Crystal; Method; Computed electronic band gap [eV]
monoclinic double perovskite Sr₂InNbO₆; PBE; 3.51